Computed values

gaseous Fe(CO), name: carbonyliron | G0W0@ωB97X-D3(BJ)//ωB97X-D3(BJ) (remark: not checked against measurements; a ground state's spin is unsure) | EB of occupied level 1 (numbered from the HOMO, degenerate levels grouped): 6.6 eV | EB of occupied level 2 (numbered from the HOMO, degenerate levels grouped): 7.7 eV | EB of occupied level 3 (numbered from the HOMO, degenerate levels grouped): 10.2 eV | EB of occupied level 4 (numbered from the HOMO, degenerate levels grouped): 10.2 eV | EB of occupied level 5 (numbered from the HOMO, degenerate levels grouped): 11.6 eV | EB of occupied level 6 (numbered from the HOMO, degenerate levels grouped): 15.6 eV
gaseous Fe(CO)3(NH3), name: amminetricarbonyliron | G0W0@ωB97X-D3(BJ)//ωB97X-D3(BJ) (remark: not checked against measurements) | EB of occupied level 1 (numbered from the HOMO, degenerate levels grouped): 6.8 eV | EB of occupied level 2 (numbered from the HOMO, degenerate levels grouped): 7.0 eV | EB of occupied level 3 (numbered from the HOMO, degenerate levels grouped): 7.4 eV | EB of occupied level 4 (numbered from the HOMO, degenerate levels grouped): 8.0 eV | EB of occupied level 5 (numbered from the HOMO, degenerate levels grouped): 8.4 eV | EB of occupied level 6 (numbered from the HOMO, degenerate levels grouped): 13.6 eV
gaseous LuCl2, name: lutetium dichloride | G0W0@ωB97X-D3(BJ)//ωB97X-D3(BJ) (remark: not checked against measurements) | EB of occupied level 1 (numbered from the HOMO, degenerate levels grouped): 7.3 eV | EB of occupied level 2 (numbered from the HOMO, degenerate levels grouped): 11.6 eV | EB of occupied level 3 (numbered from the HOMO, degenerate levels grouped): 11.8 eV | EB of occupied level 4 (numbered from the HOMO, degenerate levels grouped): 12.2 eV | EB of occupied level 5 (numbered from the HOMO, degenerate levels grouped): 13.0 eV | EB of occupied level 6 (numbered from the HOMO, degenerate levels grouped): 17.3 eV
gaseous SiCl2(OH), name: dichloro(hydroxo)silicon | G0W0@ωB97X-D3(BJ)//ωB97X-D3(BJ) (remark: not checked against measurements) | EB of occupied level 1 (numbered from the HOMO, degenerate levels grouped): 9.2 eV | EB of occupied level 2 (numbered from the HOMO, degenerate levels grouped): 12.2 eV | EB of occupied level 3 (numbered from the HOMO, degenerate levels grouped): 12.4 eV | EB of occupied level 4 (numbered from the HOMO, degenerate levels grouped): 12.6 eV | EB of occupied level 5 (numbered from the HOMO, degenerate levels grouped): 13.0 eV | EB of occupied level 6 (numbered from the HOMO, degenerate levels grouped): 13.7 eV
gaseous Zn(OH)(Me-amd), name: (N,N'-dimethylacetamidinato)(hydroxo)zinc | G0W0@ωB97X-D3(BJ)//ωB97X-D3(BJ) | EB of occupied level 1 (numbered from the HOMO, degenerate levels grouped): 8.1 eV
gaseous SnMe(OMe)2, name: dimethoxo(methyl)tin | G0W0@ωB97X-D3(BJ)//ωB97X-D3(BJ) (remark: not checked against measurements) | EB of occupied level 1 (numbered from the HOMO, degenerate levels grouped): 8.2 eV | EB of occupied level 2 (numbered from the HOMO, degenerate levels grouped): 10.0 eV | EB of occupied level 3 (numbered from the HOMO, degenerate levels grouped): 10.3 eV | EB of occupied level 4 (numbered from the HOMO, degenerate levels grouped): 10.6 eV | EB of occupied level 5 (numbered from the HOMO, degenerate levels grouped): 10.9 eV | EB of occupied level 6 (numbered from the HOMO, degenerate levels grouped): 11.3 eV
gaseous GaMe(hfac), name: (hexafluoroacetylacetonato)(methyl)gallium | G0W0@ωB97X-D3(BJ)//ωB97X-D3(BJ) (remark: not checked against measurements) | EB of occupied level 1 (numbered from the HOMO, degenerate levels grouped): 7.3 eV | EB of occupied level 2 (numbered from the HOMO, degenerate levels grouped): 10.1 eV | EB of occupied level 3 (numbered from the HOMO, degenerate levels grouped): 10.7 eV | EB of occupied level 4 (numbered from the HOMO, degenerate levels grouped): 11.7 eV | EB of occupied level 5 (numbered from the HOMO, degenerate levels grouped): 12.7 eV | EB of occupied level 6 (numbered from the HOMO, degenerate levels grouped): 13.2 eV
gaseous AlCl2(iPr-amd), name: dichloro(N,N'-diisopropylacetamidinato)aluminium | G0W0@ωB97X-D3(BJ)//ωB97X-D3(BJ) | EB of occupied level 1 (numbered from the HOMO, degenerate levels grouped): 8.7 eV
gaseous AlH3(PMe3), name: trihydrido(trimethylphosphine)aluminium | G0W0@ωB97X-D3(BJ)//ωB97X-D3(BJ) | EB of occupied level 1 (numbered from the HOMO, degenerate levels grouped): 10.0 eV
gaseous ZnH(NEt2), name: (diethylamido)hydridozinc | G0W0@ωB97X-D3(BJ)//ωB97X-D3(BJ) | EB of occupied level 1 (numbered from the HOMO, degenerate levels grouped): 7.8 eV
gaseous Ga(C5Me5)Me, name: methyl(pentamethylcyclopentadienyl)gallium | G0W0@ωB97X-D3(BJ)//ωB97X-D3(BJ) (remark: not checked against measurements) | EB of occupied level 1 (numbered from the HOMO, degenerate levels grouped): 6.0 eV | EB of occupied level 2 (numbered from the HOMO, degenerate levels grouped): 7.6 eV | EB of occupied level 3 (numbered from the HOMO, degenerate levels grouped): 7.9 eV | EB of occupied level 4 (numbered from the HOMO, degenerate levels grouped): 8.1 eV | EB of occupied level 5 (numbered from the HOMO, degenerate levels grouped): 10.0 eV | EB of occupied level 6 (numbered from the HOMO, degenerate levels grouped): 10.8 eV
gaseous InH2I, name: dihydridoiodoindium | G0W0@ωB97X-D3(BJ)//ωB97X-D3(BJ) | EB of occupied level 1 (numbered from the HOMO, degenerate levels grouped): 9.5 eV
gaseous MgMe(OH), name: hydroxo(methyl)magnesium | G0W0@ωB97X-D3(BJ)//ωB97X-D3(BJ) | EB of occupied level 1 (numbered from the HOMO, degenerate levels grouped): 9.8 eV
gaseous HfHCl2, name: dichlorohydridohafnium | G0W0@ωB97X-D3(BJ)//ωB97X-D3(BJ) (remark: not checked against measurements) | EB of occupied level 1 (numbered from the HOMO, degenerate levels grouped): 7.9 eV | EB of occupied level 2 (numbered from the HOMO, degenerate levels grouped): 11.3 eV | EB of occupied level 3 (numbered from the HOMO, degenerate levels grouped): 12.4 eV | EB of occupied level 4 (numbered from the HOMO, degenerate levels grouped): 12.6 eV | EB of occupied level 5 (numbered from the HOMO, degenerate levels grouped): 13.1 eV | EB of occupied level 6 (numbered from the HOMO, degenerate levels grouped): 13.9 eV
gaseous MnCl(CO), name: carbonylchloromanganese | G0W0@ωB97X-D3(BJ)//ωB97X-D3(BJ) (remark: not checked against measurements) | EB of occupied level 1 (numbered from the HOMO, degenerate levels grouped): 7.4 eV | EB of occupied level 2 (numbered from the HOMO, degenerate levels grouped): 10.3 eV | EB of occupied level 3 (numbered from the HOMO, degenerate levels grouped): 10.5 eV | EB of occupied level 4 (numbered from the HOMO, degenerate levels grouped): 10.6 eV | EB of occupied level 5 (numbered from the HOMO, degenerate levels grouped): 11.2 eV | EB of occupied level 6 (numbered from the HOMO, degenerate levels grouped): 11.2 eV
gaseous SiCl2(NEt2), name: dichloro(diethylamido)silicon | G0W0@ωB97X-D3(BJ)//ωB97X-D3(BJ) (remark: not checked against measurements) | EB of occupied level 1 (numbered from the HOMO, degenerate levels grouped): 8.0 eV | EB of occupied level 2 (numbered from the HOMO, degenerate levels grouped): 9.2 eV | EB of occupied level 3 (numbered from the HOMO, degenerate levels grouped): 9.9 eV | EB of occupied level 4 (numbered from the HOMO, degenerate levels grouped): 11.6 eV | EB of occupied level 5 (numbered from the HOMO, degenerate levels grouped): 11.9 eV | EB of occupied level 6 (numbered from the HOMO, degenerate levels grouped): 12.1 eV
gaseous ZnMe(nPr), name: methyl(propyl)zinc | G0W0@ωB97X-D3(BJ)//ωB97X-D3(BJ) | EB of occupied level 1 (numbered from the HOMO, degenerate levels grouped): 9.1 eV
gaseous C3F8, name: octafluoropropane | G0W0@ωB97X-D3(BJ)//ωB97X-D3(BJ) | EB of occupied level 1 (numbered from the HOMO, degenerate levels grouped): 13.9 eV | EB of occupied level 2 (numbered from the HOMO, degenerate levels grouped): 15.7 eV | EB of occupied level 3 (numbered from the HOMO, degenerate levels grouped): 16.2 eV | EB of occupied level 4 (numbered from the HOMO, degenerate levels grouped): 16.5 eV | EB of occupied level 5 (numbered from the HOMO, degenerate levels grouped): 17.1 eV | EB of occupied level 6 (numbered from the HOMO, degenerate levels grouped): 17.7 eV
gaseous SnFI, name: fluoroiodotin | G0W0@ωB97X-D3(BJ)//ωB97X-D3(BJ) | EB of occupied level 1 (numbered from the HOMO, degenerate levels grouped): 9.7 eV
gaseous SiCl2(NH2)2, name: diaminodichlorosilane | G0W0@ωB97X-D3(BJ)//ωB97X-D3(BJ) | EB of occupied level 1 (numbered from the HOMO, degenerate levels grouped): 10.7 eV | EB of occupied level 2 (numbered from the HOMO, degenerate levels grouped): 11.6 eV | EB of occupied level 3 (numbered from the HOMO, degenerate levels grouped): 12.0 eV | EB of occupied level 4 (numbered from the HOMO, degenerate levels grouped): 12.3 eV | EB of occupied level 5 (numbered from the HOMO, degenerate levels grouped): 12.4 eV | EB of occupied level 6 (numbered from the HOMO, degenerate levels grouped): 14.0 eV
gaseous GeO, name: germanium monoxide | G0W0@ωB97X-D3(BJ)//ωB97X-D3(BJ) | EB of occupied level 1 (numbered from the HOMO, degenerate levels grouped): 11.1 eV | EB of occupied level 2 (numbered from the HOMO, degenerate levels grouped): 11.3 eV | EB of occupied level 3 (numbered from the HOMO, degenerate levels grouped): 15.6 eV
gaseous Ru(NH3), name: ammineruthenium | G0W0@ωB97X-D3(BJ)//ωB97X-D3(BJ) (remark: not checked against measurements; a ground state's spin is unsure) | EB of occupied level 1 (numbered from the HOMO, degenerate levels grouped): 5.2 eV | EB of occupied level 2 (numbered from the HOMO, degenerate levels grouped): 7.1 eV | EB of occupied level 3 (numbered from the HOMO, degenerate levels grouped): 8.7 eV | EB of occupied level 4 (numbered from the HOMO, degenerate levels grouped): 9.5 eV | EB of occupied level 5 (numbered from the HOMO, degenerate levels grouped): 12.7 eV | EB of occupied level 6 (numbered from the HOMO, degenerate levels grouped): 13.2 eV
gaseous BH(AsH3), name: (arsine)hydridoboron | G0W0@ωB97X-D3(BJ)//ωB97X-D3(BJ) (remark: not checked against measurements; a ground state's spin is unsure; a species has a lower, rearranged form) | EB of occupied level 1 (numbered from the HOMO, degenerate levels grouped): 7.1 eV | EB of occupied level 2 (numbered from the HOMO, degenerate levels grouped): 8.1 eV | EB of occupied level 3 (numbered from the HOMO, degenerate levels grouped): 12.1 eV | EB of occupied level 4 (numbered from the HOMO, degenerate levels grouped): 12.7 eV | EB of occupied level 5 (numbered from the HOMO, degenerate levels grouped): 14.0 eV | EB of occupied level 6 (numbered from the HOMO, degenerate levels grouped): 14.4 eV
gaseous TaCl5(NH3), name: amminepentachlorotantalum | G0W0@ωB97X-D3(BJ)//ωB97X-D3(BJ) (remark: not checked against measurements) | EB of occupied level 1 (numbered from the HOMO, degenerate levels grouped): 10.7 eV | EB of occupied level 2 (numbered from the HOMO, degenerate levels grouped): 11.4 eV | EB of occupied level 3 (numbered from the HOMO, degenerate levels grouped): 11.7 eV | EB of occupied level 4 (numbered from the HOMO, degenerate levels grouped): 12.8 eV | EB of occupied level 5 (numbered from the HOMO, degenerate levels grouped): 13.2 eV | EB of occupied level 6 (numbered from the HOMO, degenerate levels grouped): 13.5 eV